amorphous ternary oxide containing indium and zinc in a mole ratio of 1 to 2, Zn atom (bonded to 3 O and 1 H; to 4 O without the defect; 1.70 Å from the defect) at an O vacancy holding one H (charge -1; as H on metal; the missing O was bonded to 5 Zn; nearest metals Zn at 1.8 Å, Zn at 1.9 Å, Zn at 2.1 Å, Zn at 2.2 Å and Zn at 2.3 Å); LAK on r2SCAN geometries (remark: such values missed their lab check; a learned potential made the glass; it may ionize in a larger cell; metals trap two of the electrons, and in HSE06 such forms are almost never as stable as charge +1); ⁶⁷Zn quadrupole coupling C_Q (eQV_zz/h) 35.5 MHz
In_Hf defect near the interface between amorphous HfO2 and the amorphous InGa3Zn2O8 beneath it, 2.2 Å from interface 2 in a-HfO2, coordinated by 6 O; HSE06 (remark: one site in one model; involves a charge at which the stack's own anions bond to each other; this method missed its lab check; includes rebonding); ΔQ between the relaxed geometries of charge states +1 and -1 15.6 amu^½ Å
4H-silicon carbide, B_C–Ga_Si pair, 4H polytype, charge -1, spin 1/2, on the hexagonal site of Si and the quasi-cubic site of C, about Cs symmetry, nucleus: Si with 3 C at 1.89 to 1.90 Å and 1 B at 1.91 Å, 1.91 Å from the atom with the most spin, mean of 2 alike; PBEsol on HSE06 geometries (remark: the isotropic part lacks core polarization); isotropic ²⁹Si hyperfine parameter A_iso 11.8 MHz; anisotropic part b of the silicon-29 hyperfine interaction (where A∥ = a + 2b) -2.09 MHz
monoclinic HfO2 [P21/c], S on O's site next to Sn on Hf's site, charge +1, spin 1/2, on the O site with 3 Hf at a mean 2.08 Å, about C1 symmetry, nucleus: S with 1 Sn at 2.33 Å, 2 O at 2.37 to 2.61 Å and 3 Hf at 2.48 to 2.88 Å, part of the defect and with the most spin; r2SCAN on HSE06 geometries (remark: this charge is never the stable one); ³³S quadrupolar coupling constant CQ -25.5 MHz; integrated spin magnetization in the atom's Voronoi volume 0.467 electrons
short-circuited Mo(110)/Hf0.5Zr0.5O2(001)/Mo(110) capacitor with a polar Pca2_1 film, 8 cation planes thick, ordered alloy, bcc Mo strained to fit the film, abrupt single-domain model, polarization counted from cubic fluorite, with 1 O added for each outermost cation at its top interface; TASK on r2SCAN+rVV10 geometries (remark: not checked against measurements; such voltages were far off in lab checks, mostly with the wrong sign); built-in voltage Vbi (top minus bottom electron barrier, D = 0) 0.29 V
cubic molybdenum [#229], decohesion at a (100) layer of iridium atoms substituting for molybdenum, 1 Ir per 4 primitive in-plane unit cells (planar density 2.52 × 10¹⁴ cm⁻²), electrically neutral cell, fracture plane between layers initially 1.58 Å apart; r2SCAN (remark: not checked against measurements; r2SCAN probably overstates the clean faces' magnetism); ideal work of separation to form two relaxed surfaces 6.18 J/m2
Ir interstitial in a-GeO2, charge state q = +2, electron chemical potential at midgap, average over the cells' most stable sites; PBEsol on r2SCAN geometries (remark: not checked against measurements; a learned potential made the glass); dissolution energy relative to bulk Ir 3.64 eV; solution energy relative to a free Ir atom -4.73 eV
gaseous La(NH2)(OEt)2, name: amidodiethoxolanthanum; G0W0@ωB97X-D3(BJ)//ωB97X-D3(BJ) (remark: not checked against measurements); EB of occupied level 7 (numbered from the HOMO, degenerate levels grouped) 13.5 eV; EB of occupied level 8 (numbered from the HOMO, degenerate levels grouped) 14.6 eV; EB of occupied level 9 (numbered from the HOMO, degenerate levels grouped) 14.8 eV; EB of occupied level 10 (numbered from the HOMO, degenerate levels grouped) 15.0 eV; EB of occupied level 11 (numbered from the HOMO, degenerate levels grouped) 15.5 eV; EB of occupied level 12 (numbered from the HOMO, degenerate levels grouped) 19.4 eV